Crystal, Symmetry, System, Theory, Remark, Result, expt.
InGa2Te3, "C2/m, No. 12", -, HSE, -, calculated lowest direct bandgap 1.39 eV, -
CrTiTaO6, "P4_2nm, No. 102", -, r2SCAN+U, -, V/N 11 A^3/atom, -
Sb3TeS6, "P2_1/m, No. 11", -, r2SCAN+rVV10, -, crystallographic density D_x 4.29 g cm⁻³; E_hull (compound itself excluded from the hull) 102 meV atom⁻¹; cohesive energy per atom 3.07 eV atom⁻¹; N(E_F) 0.05 per eV per atom, -
V3CAs, Cmcm, -, GGA-PBEsol, -, crystallographic density D_x 6.79 g cm⁻³; E_hull (compound itself excluded from the hull) -3 meV atom⁻¹; N(E_F) 0.76 per eV per atom, -
ordered Hg0.25Zn0.75O, "Pmn2_1, No. 31", substitutional lithium impurity at the zinc site (Li_{Zn}), "the study of a defect (r2SCAN, against HSE06's band edges)", -, "defect formation energy E_f (E_F at midgap, most favorable chemical potentials) 1.30 eV", -
Zr2SiAs3, P-4m2, -, r²SCAN, -, calculated bandgap energy 0.0 eV, -
Ge2Se, "Cmcm, No. 63", -, r2SCAN+D4, -, net magnetic moment μ 0.0 μ_B/atom, -
Y3ZnSi2, "Pnma, No. 62", -, r²SCAN, -, compression modulus 77 GPa, -
Sr2FeAl3O8, P21, -, r2SCAN+U, the magnetic order is undecided, largest local moment 3.77 Bohr magnetons; spontaneous magnetization 0.00 T; magnetic energy difference ΔE = E_other − E_FM (lowest-energy other order) 0.0 meV per magnetic atom, -
Ni2PdSe2, "I4/mmm, No. 139", -, r²SCAN, -, V/N 16 A^3/atom, -
PbCN2, "R-3m, No. 166", -, r2SCAN+rVV10, -, compression modulus 66 GPa, -
NaIr2Si2, I4/mmm, (100) surface, the study of adsorption in HSE06 (starting from r2SCAN's structures), -, energy of adsorption of CO from the Heyd–Scuseria–Ernzerhof (HSE06) functional -2.387 eV, -
CuZn2InS4, "Pmn2_1, No. 31", -, DD-r2SCANH with spin-orbit coupling, -, calculated bandgap energy 2.3 eV, -
Pd3Cu, "I4/mmm, No. 139", -, r²SCAN, the magnetic order is undecided, largest local moment 0.23 Bohr magnetons; spontaneous magnetization 0.13 T; magnitude of the spin polarisation P at the Fermi energy 50 %; magnetic energy difference ΔE = E_other − E_FM (lowest-energy other order) 3 meV per magnetic atom, -
costibite CoSbS, "Pmn2_1, No. 31", -, r2SCAN+rVV10, -, modulus of elasticity in shear 88 GPa; E 213 GPa, -
La2Ni2Si, Immm, -, r²SCAN, -, elongation of the equilibrium crystal habit 1.07; flatness of the Wulff construction 1.21; surface area fraction of the dominant form on the equilibrium crystal shape 25 %; Wulff-shape surface energy Σγ_hkl A_hkl/ΣA_hkl 0.99 J/m²; formation energy of a 5 nm nanoparticle -0.377 eV atom⁻¹; particle sphericity from the Wulff construction 0.95, -
Fe3Rh4Ge, Im-3m, -, r²SCAN, -, largest local moment 3.38 Bohr magnetons; spontaneous magnetization 0.00 T; magnitude of the spin polarisation P at the Fermi energy 0.00 %; magnetic energy difference ΔE = E_other − E_FM (lowest-energy other order) -9 meV per magnetic atom, -
Hf3SnO8, P2, -, a search for surface states (r2SCAN), -, calculated energy depth to which empty surface states extend into the bandgap 0.45 eV; calculated extension of filled surface states into the gap from the valence band edge 0.58 eV; calculated portion of the bandgap spanned by surface states 1.03 eV, -
cubic ScB12, -, (210) slab, GGA-PBEsol, -, surface energy γ 2.9 J/m², -
Sc6ReO12, "R-3, No. 148", -, r2SCAN+rVV10, -, crystallographic density D_x 5.05 g cm⁻³; E_hull (compound itself excluded from the hull) 3 meV atom⁻¹; cohesive energy per atom 6.99 eV atom⁻¹, -
TlBi2Se4, R-3m, -, r2SCAN+rVV10, -, V/N 28 A^3/atom, -
Na6U2Mo4O21, P-1, -, r²SCAN, -, compression modulus 42 GPa, -
Nb3AlC2, "P6_3/mmc, No. 194", compare: elements, GGA-PBEsol, -, PBEsol equilibrium volume 13.20 A^3/atom; formation energy calculated with the PBEsol functional -0.625 eV atom⁻¹, -
Sr3Ti3O8, "P4/mmm, No. 123", -, r²SCAN, -, crystallographic density D_x 4.98 g cm⁻³; E_hull (compound itself excluded from the hull) 31 meV atom⁻¹; cohesive energy per atom 6.30 eV atom⁻¹; N(E_F) 0.19 per eV per atom, -
AgInS2, "Pna2_1, No. 33", -, r2SCAN+rVV10, -, minimum anti-site pair energy 1.17 eV, -
Cu8Zn3, "C2/m, No. 12", -, r2SCAN+rVV10, -, V/N 12 A^3/atom, -
bcc Ta, -, non-spin-polarized, r²SCAN, -, calculated bandgap energy 0.0 eV, "Ta (Im-3m): band gap = 0 eV (a metal, no gap)"
BiNbO4, "Pnna, No. 52", -, r2SCAN+rVV10, with most of the surface rearranged, elongation of the equilibrium crystal habit 1.03; flatness of the Wulff construction 1; surface area fraction of the dominant form on the equilibrium crystal shape 53 %; Wulff-shape surface energy Σγ_hkl A_hkl/ΣA_hkl 0.91 J/m²; formation energy of a 5 nm nanoparticle -2.253 eV atom⁻¹; particle sphericity from the Wulff construction 0.93, -
CaZn4, "I4/mmm, No. 139", -, r²SCAN, -, mean formation energy of a set of vacancies 1.08 eV, -
As2Te3O11, "P-1, No. 2", -, r2SCAN+rVV10, -, net magnetic moment μ 0.0 μ_B/atom, -
Pb2CdBr6, P-31m, (11-22) surface, r2SCAN+rVV10, perhaps lowered by a distortion, surface energy γ 0.2 J/m², -
CsSc(SeO3)2, "P6_3, No. 173", -, r2SCAN+rVV10, -, compression modulus 39 GPa, -